At the DD-RSH-CAM level, zirconium at the aluminum position in YAG (Al5O12Y3) (16a (0, 0, 0)) (remark: further charges may be stable) shows an emission FWHM at room temperature for hole capture in charge state 0 of 0.75 eV.

At the r²SCAN+rVV10 with HSE06 band edges level, antisite selenium on the cadmium sublattice in ordered CdSe0.25S0.75 (R3m) (3a (0, 0, 0.5)) (remark: further charges may be stable) shows an emission linewidth at room temperature for electron capture by the +1 charge state of 0.42 eV.

At the r²SCAN with HSE06 band edges level, an interstitial hydrogen atom in CaCu2S2 (P-3m1) shows an emission linewidth at room temperature for electron capture by the 0 charge state of 0.35 eV.

According to r²SCAN with HSE06 band edges, cerium at the lutetium position in fergusonite LuNbO4 (C2/c) (remark: further charges may be stable) has an emission FWHM at room temperature for hole capture in charge state 0 of 0.57 eV.